Computed values

Q: What does r2SCAN+rVV10 give for Y2OS2 in P2_1/c, No. 14?
A: The ΔEf is -3.1 eV/atom.

Q: What does r2SCAN+D3(BJ)-ATM give for Rb2Na3Br5 (010) in C2/m, No. 12 (8.9-Å-thick slab)?
A: The theoretical direct band gap is 4.152 eV.

Q: What does LDA give for S_O (site 1 of 3) in γ-Ti3O5 (1 out of 20)?
A: The density of electronic states g(E) within roughly 0.4 eV on either side of the Fermi level is 0.707 states/eV per atom.

Task: estimate the HSE06 result for V substituting for Ti in TiNbCo6 in Fm-3m (1 in 4).
Answer: density of electronic states g(E) within roughly 0.4 eV on either side of the Fermi level 0.289 states/eV per atom

Task: estimate the PBE0-1/3 result for SrZrSbAsO8 in Cm, No. 8.
Answer: maximum phonon frequency at Γ (simulation cell) 950.8 cm^-1

Q: What does MACE-MPA-0 (machine-learned potential) give for MnFeCo3NiPd2 in C2/m?
A: The Voigt–Reuss–Hill shear modulus is 80.37 GPa, the E_VRH is 208.1 GPa, the maximum phonon frequency at Γ (simulation cell) is 245.8 cm^-1, the formation energy referenced to the C2/m phases of MnFeCo3Ni3 and MnFeCo3Pd3 is 14.49 meV per atom, the Poisson's ratio (Voigt–Reuss–Hill average) is 0.294 and the longitudinal sound speed in the polycrystalline material is 5.481 km/s.

Q: What does HSE12s give for CsRbIn2Br4 in C2 (remark: doubtful: it includes the strain energy of another functional's geometry)?
A: The formation energy referenced to the C2/c phases of CsInBr2 and RbInBr2 is 2.751 meV per atom.

Task: estimate the PBEsol result for neutral Co_Al (next to 10 Al and 1 Fe) in FeCoAl12 in Amm2, No. 38 (vs. pure elements, 28 atoms/cell).
Answer: formation energy -1.2 eV

Q: What does PET-OMat-S (machine-learned potential) give for CaMgNi2In4 in Amm2, No. 38 (remark: without LO-TO splitting)?
A: The highest phonon wavenumber at q = 0 (without LO–TO splitting) is 199 cm^-1.

Q: What does LDA give for Nb2AuC in P63/mmc?
A: The density of electronic states g(E) within roughly 0.4 eV on either side of the Fermi level is 0.562 states/eV per atom.

Task: estimate the r²SCAN result for Mo3Co5 in Cmmm, No. 65.
Answer: K0 279 GPa

Task: estimate the LDA result for Sb_As in La5In2As in I4/mcm, No. 140 (1 out of 4) (remark: doubtful: it includes the strain energy of another functional's geometry).
Answer: ΔE_sub 0.0 eV